- Hf3CN2 (space group Immm): rev-vdW-DF2 (remark: doubtful: it includes the strain energy of another functional's geometry) ΔHf -1.7 eV per atom
- CdHfSi2O7 (space group C2): r2SCAN (remark: doubtful: it includes the strain energy of another functional's geometry) ΔHf -3.0 eV per atom
- Nb7TiN8 (space group Cmmm): PBEsol ΔHf -1.3 eV per atom
- Ge2BiSb3Te8 (space group Cm): LDA ΔHf 0.0 eV per atom
- ZnSiO3 (space group Ibam): PBE ΔHf -2.2 eV per atom [experiment: ZnSiO3 (orthorhombic, Pbca): formation enthalpy -1232 kJ/mol]
- MgTa2O6 (space group P42/mnm): PBEsol ΔHf -3.0 eV per atom
- TaScBa2O6 (space group P4/mmm): LDA ΔHf -3.8 eV per atom
- AgNiCo2 (space group Pmm2): MACE-MPA-0 (machine-learned potential) ΔHf 0.3 eV per atom
- PdNi2Co (space group P3m1): r2SCAN (remark: doubtful: it includes the strain energy of another functional's geometry) ΔHf 0.1 eV per atom
- InScBN3 (space group C2/m): LDA ΔHf -0.6 eV per atom
- Si4C3Ge (space group Amm2): PBE ΔHf 0.2 eV per atom
- rock-salt GaN (space group Fm-3m): PET-OMat-S (machine-learned potential) (remark: doubtful: it includes the strain energy of another functional's geometry) ΔHf 0.0 eV per atom [experiment: GaN (P63mc): formation enthalpy -160 kJ/mol]